Ba₃AgBi₂O₉ (P-3m1) by DFT-r2SCAN -> Ag 4d partial density of states at the Fermi level per eV per Ag atom 1.17, Ba 5d partial density of states at the Fermi level per eV per Ba atom 0.002, Bi 6s partial density of states at the Fermi level per eV per Bi atom 0.077, Bi 6p partial density of states at the Fermi level per eV per Bi atom 0.067, O 2p partial density of states at the Fermi level per eV per O atom 0.25
SrCa₃Sn₂ (Pmc2₁) by DFT-r2SCAN -> 44 component of the elastic stiffness tensor in Voigt notation 19.3 GPa, 55 component of the elastic stiffness tensor in Voigt notation 27.7 GPa, 66 component of the elastic stiffness tensor in Voigt notation 21.4 GPa
V₃PtC (Pm-3m) by DFT-r2SCAN -> net spin moment 0.00 μ_B/atom
NbCoRhGa (F-43m) by DFT-r2SCAN -> dip position in the reflection spectrum 720 nm, dip reflectivity R_dip 51 %